Q: What does HSE06 give for orthorhombic NaMoH2F8 (Cccm)?
A: The calculated minimum direct band gap is 2.31 eV.

Task: estimate the HSE06 result for rhombohedral Sn3As2Te6 (R-3m).
Answer: calculated minimum direct band gap 0.18 eV and calculated E_g (with SOC) 0.00 eV

Q: What does HSE06 give for tetragonal Ca2SnO4 (P4_2/ncm)?
A: The calculated minimum direct band gap is 4.80 eV, the calculated E_g (with SOC) is 4.77 eV and the calculated min. direct gap (incl. SOC) is 4.80 eV.
In experiments on Ca2SnO4 (Pbam), the band gap is 5.05 eV.

Task: estimate the HSE06 result for monoclinic Pu2Si2O7 (C2/m).
Answer: calculated minimum direct band gap 3.43 eV

Task: estimate the HSE06 result for tetragonal CuPO4 (I-4).
Answer: calculated minimum direct band gap 2.27 eV and calculated E_g (with SOC) 1.77 eV

Task: estimate the HSE06 result for SrGeN2 (C2/c).
Answer: calculated minimum direct band gap 3.67 eV and calculated E_g (with SOC) 3.63 eV

Task: estimate the HSE06 result for orthorhombic BaMgHF3 (Cmcm).
Answer: calculated minimum direct band gap 6.20 eV and calculated E_g (with SOC) 6.06 eV

Task: estimate the HSE06 result for Rb2IrCl2F4 (C2/m).
Answer: calculated minimum direct band gap 2.22 eV